First-principles data

At the r²SCAN+rVV10 level, a coherent, periodic (110) multilayer of perovskite-phase SrTiO3 and SrHfO3 (2/2 period, free-standing, monoclinic Pc, apc ≤ bpc) (remark: not checked against measurements; the cell is polar, so this may be a frozen ferroelectric's response; omits the quantum motion that keeps real SrTiO3 non-polar) shows a point-charge polarization with formal ionic charges of 11.8 μC/cm². According to LAK on r²SCAN geometries, S-doped GaP (F-43m, 3.9×10²⁰ cm⁻³, 1.56% of P sites substituted) (neutral dopants in a periodic supercell, undoped r2SCAN lattice parameters, without SOC) (remark: not checked against measurements) has a band velocity at the Fermi surface normalized to the undoped band's (corrected for the dopant array's band folding) of 0.99, an unfolded-band spectral weight at kF of 81 %, a S character of the band at the Fermi surface of 3.6 % and a projected weight of the undoped band on the atom to be replaced, at the Fermi surface of 0.6 %. According to r2SCAN, He trapped at a vacancy of Ni in Ni3Al in Pm-3m (He next to 4 Al and 8 Ni) (remark: not checked against measurements; run without spin, though r2SCAN would give the crystal moments) has an Eb of interstitial He to the vacancy (no ZPE, Eb > 0 for attraction) of 2.27 eV and an interstitial He–vacancy binding energy including zero-point energy (positive = attractive) of 2.24 eV. According to r²SCAN+rVV10, the short-circuited MoN/wz-Al0.86Sc0.14N/MoN heterostructure (N-terminated electrodes, all layers (0001)-oriented) (8 cation monolayers, alloy ordered with zigzag chains of the minor cation, misfit taken up by straining the NiAs-type MoN, atomically abrupt interfaces, no domain walls) (remark: not checked against measurements; an electrode reconstructed) has an out-of-plane polarization ratio P_mid-film/P_bulk of 102 %.